At the r2SCAN+U level, Fe3OF5 (#31) shows a 3d-projected electron count per Fe site in the occupied bands of 6.0, an occupied Fe 3d band center relative to the valence band maximum of -4.69 eV, a 2p-projected electron count per O site in the occupied bands of 5.2, an occupied O 2p band center relative to the valence band maximum of -3.93 eV, a 2p-projected electron count per F site in the occupied bands of 5.7 and an occupied F 2p band center relative to the valence band maximum of -5.85 eV.

At the DFT-r2SCAN level, the potassium cadmium oxide K2Cd3O4 (#15) shows a 3p-projected electron count per K site in the occupied bands of 6.0, an occupied K 3p band center relative to the valence band maximum of -12.62 eV, a 4d-projected electron count per Cd site in the occupied bands of 9.9, an occupied Cd 4d band center relative to the valence band maximum of -6.64 eV, a 2p-projected electron count per O site in the occupied bands of 5.3 and an occupied O 2p band center relative to the valence band maximum of -1.42 eV.

At the DFT-r2SCAN level, intermetallic TiZn3Ga3 (#166) shows a 3d-projected electron count per Ti site in the occupied bands of 3.3, a mean energy of the filled titanium 3d states measured from the Fermi level of -1.38 eV, a 3d-projected electron count per Zn site in the occupied bands of 10, a mean energy of the filled zinc 3d states measured from the Fermi level of -7.39 eV, a 4s-projected electron count per Ga site in the occupied bands of 1.2 and a mean energy of the filled gallium 4s states measured from the Fermi level of -6.49 eV.

According to DFT-r2SCAN, intermetallic TaPdPt4 (#12) has a 5d-projected electron count per Ta site in the occupied bands of 3.7, a mean energy of the filled tantalum 5d states measured from the Fermi level of -3.80 eV, a 4d-projected electron count per Pd site in the occupied bands of 9.2, a mean energy of the filled palladium 4d states measured from the Fermi level of -3.35 eV, a 5d-projected electron count per Pt site in the occupied bands of 8.9 and a mean energy of the filled platinum 5d states measured from the Fermi level of -3.57 eV.

According to DFT-r2SCAN, Mg4Pd5Au (P4/mmm) has a 4d-projected electron count per Pd site in the occupied bands of 9.6, a mean energy of the filled palladium 4d states measured from the Fermi level of -3.05 eV, a 5d-projected electron count per Au site in the occupied bands of 9.8 and a mean energy of the filled gold 5d states measured from the Fermi level of -4.11 eV.

According to DFT-r2SCAN, the lanthanum cerium silicide LaCeSi (#139) has a 4f-projected electron count per Ce site in the occupied bands of 1.1, a mean energy of the filled cerium 4f states measured from the Fermi level of -0.51 eV, a 3p-projected electron count per Si site in the occupied bands of 2.9 and a mean energy of the filled silicon 3p states measured from the Fermi level of -1.62 eV.

At the DFT-r2SCAN level, Mg2NiPdAs2 (Ibam) shows a 3d-projected electron count per Ni site in the occupied bands of 9.0, a mean energy of the filled nickel 3d states measured from the Fermi level of -1.88 eV, a 4d-projected electron count per Pd site in the occupied bands of 9.4, a mean energy of the filled palladium 4d states measured from the Fermi level of -3.46 eV, a 4s-projected electron count per As site in the occupied bands of 1.7 and a mean energy of the filled arsenic 4s states measured from the Fermi level of -11.70 eV.

According to DFT-r2SCAN, NiRh2Zn4 (I4/mmm) has a 3d-projected electron count per Ni site in the occupied bands of 9.1, a mean energy of the filled nickel 3d states measured from the Fermi level of -1.42 eV, a 4d-projected electron count per Rh site in the occupied bands of 8.8, a mean energy of the filled rhodium 4d states measured from the Fermi level of -2.33 eV, a 3d-projected electron count per Zn site in the occupied bands of 10 and a mean energy of the filled zinc 3d states measured from the Fermi level of -7.06 eV.

At the r2SCAN+rVV10 level, B2TeO5 (C2/c) shows a 2p-projected electron count per B site in the occupied bands of 1.1, an occupied B 2p band center relative to the valence band maximum of -4.81 eV, a 5s-projected electron count per Te site in the occupied bands of 1.5, an occupied Te 5s band center relative to the valence band maximum of -8.22 eV, a 5p-projected electron count per Te site in the occupied bands of 1.8 and an occupied Te 5p band center relative to the valence band maximum of -4.58 eV.

At the DFT-r2SCAN level, LaGaP2O8 (#147) shows a 4p-projected electron count per Ga site in the occupied bands of 0.8, an occupied Ga 4p band center relative to the valence band maximum of -5.43 eV, a 3p-projected electron count per P site in the occupied bands of 1.0, an occupied P 3p band center relative to the valence band maximum of -4.84 eV, a 2p-projected electron count per O site in the occupied bands of 4.9 and an occupied O 2p band center relative to the valence band maximum of -2.53 eV.

According to r2SCAN+rVV10, C4H6N2O (#15) has a 2p-projected electron count per N site in the occupied bands of 3.6 and an occupied N 2p band center relative to the valence band maximum of -4.72 eV.

According to DFT-r2SCAN, SrN (C2/m) has a 2p-projected electron count per N site in the occupied bands of 4.3 and an occupied N 2p band center relative to the valence band maximum of -2.37 eV.

According to DFT-r2SCAN, intermetallic ScAuGa (#187) has a 4p-projected electron count per Ga site in the occupied bands of 2.7 and a mean energy of the filled gallium 4p states measured from the Fermi level of -2.96 eV.

At the DFT-r2SCAN level, the rhodium chromium silicide Rh2CrSi (#63) shows a 4d-projected electron count per Rh site in the occupied bands of 8.4, a mean energy of the filled rhodium 4d states measured from the Fermi level of -3.19 eV, a 3d-projected electron count per Cr site in the occupied bands of 4.9, a mean energy of the filled chromium 3d states measured from the Fermi level of -2.20 eV, a 3p-projected electron count per Si site in the occupied bands of 2.7 and a mean energy of the filled silicon 3p states measured from the Fermi level of -4.76 eV.

According to DFT-r2SCAN, MgTi2Pd8 (C2/m) has a 3d-projected electron count per Ti site in the occupied bands of 2.7, a mean energy of the filled titanium 3d states measured from the Fermi level of -2.64 eV, a 4d-projected electron count per Pd site in the occupied bands of 9.3 and a mean energy of the filled palladium 4d states measured from the Fermi level of -3.17 eV.

According to DFT-r2SCAN, Y2FePt4Si3 (P-4m2) has a 3p-projected electron count per Si site in the occupied bands of 3.0 and a mean energy of the filled silicon 3p states measured from the Fermi level of -4.17 eV.

At the r2SCAN+rVV10 level, NpI2Cl5 (#2) shows a 6d-projected electron count per Np site in the occupied bands of 2.1, a 5f-projected electron count per Np site in the occupied bands of 3.8, an occupied Np 5f band center relative to the valence band maximum of -0.82 eV, a 5p-projected electron count per I site in the occupied bands of 4.7, an occupied I 5p band center relative to the valence band maximum of -2.40 eV and a 3p-projected electron count per Cl site in the occupied bands of 5.3.

According to r2SCAN+rVV10, C18H12Br2N2Pd (P-1) has a 2p-projected electron count per C site in the occupied bands of 2.8, an occupied C 2p band center relative to the valence band maximum of -5.10 eV, a 4p-projected electron count per Br site in the occupied bands of 5.5 and an occupied Br 4p band center relative to the valence band maximum of -1.22 eV.

According to DFT-r2SCAN, intermetallic ScPdPtGa (#216) has a 3d-projected electron count per Sc site in the occupied bands of 1.8, a mean energy of the filled scandium 3d states measured from the Fermi level of -3.07 eV, a 4d-projected electron count per Pd site in the occupied bands of 9.3, a mean energy of the filled palladium 4d states measured from the Fermi level of -3.51 eV, a 5d-projected electron count per Pt site in the occupied bands of 9.0 and a mean energy of the filled platinum 5d states measured from the Fermi level of -3.78 eV.

At the DFT-r2SCAN level, the lanthanum iridium phosphide La2Ir12P7 (#174) shows a 3p-projected electron count per P site in the occupied bands of 3.4 and a mean energy of the filled phosphorus 3p states measured from the Fermi level of -6.27 eV.

According to DFT-r2SCAN, ScZn2AsO6 (#15) has a 3d-projected electron count per Zn site in the occupied bands of 9.9, an occupied Zn 3d band center relative to the valence band maximum of -4.16 eV, a 3d-projected electron count per Sc site in the occupied bands of 1.2, an occupied Sc 3d band center relative to the valence band maximum of -2.81 eV, a 4s-projected electron count per As site in the occupied bands of 0.6 and an occupied As 4s band center relative to the valence band maximum of -9.33 eV.

According to DFT-r2SCAN, intermetallic Sc5Pd4Cu (#123) has a 3d-projected electron count per Sc site in the occupied bands of 1.8, a mean energy of the filled scandium 3d states measured from the Fermi level of -2.34 eV, a 4d-projected electron count per Pd site in the occupied bands of 9.3, a mean energy of the filled palladium 4d states measured from the Fermi level of -3.73 eV, a 3d-projected electron count per Cu site in the occupied bands of 9.7 and a mean energy of the filled copper 3d states measured from the Fermi level of -3.34 eV.

At the r2SCAN+rVV10 level, BaGa2Te4 (Cccm) shows a 5p-projected electron count per Ba site in the occupied bands of 6.0, an occupied Ba 5p band center relative to the valence band maximum of -12.94 eV, a 4s-projected electron count per Ga site in the occupied bands of 1.1, an occupied Ga 4s band center relative to the valence band maximum of -6.44 eV, a 4p-projected electron count per Ga site in the occupied bands of 1.9 and a 5s-projected electron count per Te site in the occupied bands of 1.7.

According to DFT-r2SCAN, CaPtSi (Pnma) has a 5d-projected electron count per Pt site in the occupied bands of 9.1, a mean energy of the filled platinum 5d states measured from the Fermi level of -3.78 eV, a 3p-projected electron count per Si site in the occupied bands of 3.3 and a mean energy of the filled silicon 3p states measured from the Fermi level of -3.24 eV.